Simulation summary

Ta3WC3 [R3m], neutral Ta vacancy (site 2 of 3), 28-atom cell, from the pure elements
functional: HSE06
remark: doubtful: it includes the strain energy of another functional's geometry
defect formation energy: 4.42 eV

S₃Se₃Te₂Zn₈ [P3m1, no. 156], substitutional Bi on the Te site (site 1 of 2), 1 in 6
functional: HSE06
calculated largest gap near EF: 0.309 eV
calculated highest occupied to lowest unoccupied eigenvalue gap: 0.000 eV

HfZrMoIr [F-43m], (110) surface, 4.6 Å film
functional: TASK
near-Fermi-level density of states (DOS, window half-width ≈ 0.2 eV): 0.871 states/eV per atom

AsCu₂S₄Zn [I4̄2m, no. 121], substitutional Te on the S site, 1 in 16
functional: r²SCAN
substitutional energy: 0.74 eV

Cd₃HgSe₆Zn₂ [Cm, no. 8], neutral vacant Se site (next to 1 Cd, 1 Hg and 2 Zn), 36-atom cell, from the pure elements
functional: rMS-RPBEl
remark: doubtful: it includes the strain energy of another functional's geometry
defect formation energy: 1.50 eV

Mg4SeTe3 [R3m], (11-20) surface, 4.5 Å film
functional: HSE06
calculated energy band gap: 3.77 eV

MnPPd [P4/nmm, no. 129], (100) facet, 9.1 Å film
functional: optB88-vdW
near-Fermi-level density of states (DOS, window half-width ≈ 0.2 eV): 0.549 states/eV per atom
spin polarization near the Fermi level: -6.39 %
max. atomic spin moment ms: 3.601 μ_B

IrS₄Sn [P2/m, no. 10], two-dimensional structure, 2 layers
functional: LDA
ionization potential: 5.80 eV